NbReS3Se (P3m1)
functional: optB86b-vdW
mean density of states in a window of roughly ±0.2 eV centred on EF: 0.790 states/eV per atom
spin polarization near the Fermi level: 34.18 %
largest atomic spin magnetic moment: 0.568 μ_B

Hf8Cr (I4/mmm)
functional: HSEsol
mean density of states in a window of roughly ±0.2 eV centred on EF: 1.076 states/eV per atom

Hf5Mn4Cu (P4/mmm), uniaxial [110] strain of -2.4%
functional: GGA-PBEsol
mean density of states in a window of roughly ±0.2 eV centred on EF: 1.045 states/eV per atom
spin polarization near the Fermi level: -34.86 %
largest atomic spin magnetic moment: 0.885 μ_B
energy relative to the unstrained structure: 3.632 meV per atom
longitudinal stress in uniaxial tension (+) or compression (−): -3.194 GPa

Sc2FeRu3C2P2 (Cm), +1.6% (100) biaxial strain
functional: DFT-LDA
mean density of states in a window of roughly ±0.2 eV centred on EF: 0.401 states/eV per atom

beta-diniobium carbide, under 9 GPa
functional: MS2
mean density of states in a window of roughly ±0.2 eV centred on EF: 0.402 states/eV per atom

ZrTa3C4 (C2/m)
functional: rev-vdW-DF2
mean density of states in a window of roughly ±0.2 eV centred on EF: 0.297 states/eV per atom

Hf2VAl (P4/mmm), lattice fixed to that of Hf2VIn
functional: DFT-LDA
mean density of states in a window of roughly ±0.2 eV centred on EF: 1.212 states/eV per atom
average band velocity magnitude at EF: 2.603 10⁵ m/s
spin polarization near the Fermi level: -21.80 %
largest atomic spin magnetic moment: 0.481 μ_B

TiAsSe4 (P2/m), lattice fixed to that of TiAsS4
functional: rVV10
mean density of states in a window of roughly ±0.2 eV centred on EF: 0.419 states/eV per atom

Pt7Cu (Fm-3m), +2% uniaxial deformation along [111], cell otherwise fixed
functional: DFT-LDA
mean density of states in a window of roughly ±0.2 eV centred on EF: 1.270 states/eV per atom

Pd2Se3 (R-3m), on the lattice of Pd2Te3
functional: LAK
mean density of states in a window of roughly ±0.2 eV centred on EF: 0.654 states/eV per atom

MnCoB2 (Pmc2_1)
functional: r²SCAN
mean density of states in a window of roughly ±0.2 eV centred on EF: 0.373 states/eV per atom
spin polarization near the Fermi level: -52.27 %
largest atomic spin magnetic moment: 2.191 μ_B

LaCuPb (P6_3mc), -0.75% (10-10) biaxial strain
functional: vdW-DF-cx
mean density of states in a window of roughly ±0.2 eV centred on EF: 0.211 states/eV per atom

Ru2Si (P-62m)
functional: DFT-LDA
mean density of states in a window of roughly ±0.2 eV centred on EF: 1.245 states/eV per atom

PtNiSi (P4/nmm)
functional: HSEsol
mean density of states in a window of roughly ±0.2 eV centred on EF: 0.085 states/eV per atom

NbRu2Al (P4/mmm), -1.5% (100) biaxial strain, out-of-plane dimension fixed
functional: GGA-PBEsol
mean density of states in a window of roughly ±0.2 eV centred on EF: 0.308 states/eV per atom
average band velocity magnitude at EF: 4.615 10⁵ m/s
energy relative to the unstrained structure: 12.58 meV per atom
⟨σ∥⟩ (tension positive): -9.091 GPa

In7Te (Fm-3m), uniaxial [111] strain of +0.8%
functional: r²SCAN
remark: doubtful: the k-mesh, or the interpolation on it, may be too coarse
mean density of states in a window of roughly ±0.2 eV centred on EF: 0.349 states/eV per atom
energy relative to the unstrained structure: 0.259 meV per atom
longitudinal stress in uniaxial tension (+) or compression (−): 0.403 GPa

Y3Sc3C2 (C2/m), C2/m configuration, 61% heteroatomic pairs
functional: rev-vdW-DF2
mean density of states in a window of roughly ±0.2 eV centred on EF: 1.252 states/eV per atom

PtNi2In4 (R-3m), uniaxial [0001] strain of +3%
functional: GGA-PBEsol
mean density of states in a window of roughly ±0.2 eV centred on EF: 0.521 states/eV per atom
energy relative to the unstrained structure: 1.892 meV per atom
longitudinal stress in uniaxial tension (+) or compression (−): 1.063 GPa

Ni3Sn4 (C2/m), shear strain of +1.5% between the [001] and [010] directions
functional: HSE
mean density of states in a window of roughly ±0.2 eV centred on EF: 0.310 states/eV per atom

Y3MnAl3Si2 (P-62m)
functional: AM05
mean density of states in a window of roughly ±0.2 eV centred on EF: 0.608 states/eV per atom
spin polarization near the Fermi level: -50.97 %
largest atomic spin magnetic moment: 2.280 μ_B

A15 niobium-tin, +3% (001) biaxial strain, out-of-plane dimension fixed
functional: r²SCAN
mean density of states in a window of roughly ±0.2 eV centred on EF: 1.230 states/eV per atom
⟨σ∥⟩ (tension positive): 9.579 GPa

Hf3IrPdIn3 (P-6)
functional: GGA-PBEsol
mean density of states in a window of roughly ±0.2 eV centred on EF: 0.403 states/eV per atom

HfMo2Si2C5 (P3m1)
functional: GGA-PBEsol
mean density of states in a window of roughly ±0.2 eV centred on EF: 0.224 states/eV per atom

SrNi2P2 (I4/mmm), +1.2% (110) biaxial strain
functional: rSCAN
mean density of states in a window of roughly ±0.2 eV centred on EF: 0.604 states/eV per atom

ZrMnCoSn (F-43m)
functional: WC
mean density of states in a window of roughly ±0.2 eV centred on EF: 0.318 states/eV per atom
average band velocity magnitude at EF: 1.515 10⁵ m/s

Ti4Mo3 (Cm), under 10 GPa
functional: r²SCAN+D3(BJ)
mean density of states in a window of roughly ±0.2 eV centred on EF: 1.049 states/eV per atom

Ti3CoPd2Ge3 (Amm2), +1% (001) biaxial strain, out-of-plane dimension fixed
functional: GGA-PBEsol
mean density of states in a window of roughly ±0.2 eV centred on EF: 0.829 states/eV per atom
energy relative to the unstrained structure: 2.722 meV per atom
⟨σ∥⟩ (tension positive): 3.689 GPa

VRh (Cmmm), uniaxial [010] strain of -0.75%
functional: GGA-PBEsol
mean density of states in a window of roughly ±0.2 eV centred on EF: 0.833 states/eV per atom
average band velocity magnitude at EF: 2.748 10⁵ m/s
energy relative to the unstrained structure: 0.582 meV per atom
longitudinal stress in uniaxial tension (+) or compression (−): -1.683 GPa

LaNiBi2 (P4/nmm)
functional: MS2
mean density of states in a window of roughly ±0.2 eV centred on EF: 0.643 states/eV per atom

FePd4Si2 (R-3m)
functional: GGA-PBEsol
mean density of states in a window of roughly ±0.2 eV centred on EF: 0.677 states/eV per atom
spin polarization near the Fermi level: -46.10 %
largest atomic spin magnetic moment: 2.676 μ_B
E_MAE (easy axis > 0): 0.094 meV per atom
magnetocrystalline anisotropy energy per unit volume (positive values favor an easy axis): 1.079 MJ/m³
atomic orbital magnetic moment (most magnetic element): 0.119 μ_B

Ca2Pt2In (C2/c), +1.5% (100) biaxial strain
functional: r²SCAN
mean density of states in a window of roughly ±0.2 eV centred on EF: 0.327 states/eV per atom
energy relative to the unstrained structure: 3.491 meV per atom
⟨σ∥⟩ (tension positive): 1.619 GPa

LaPtAuCd2 (P4/nmm)
functional: r²SCAN
mean density of states in a window of roughly ±0.2 eV centred on EF: 0.393 states/eV per atom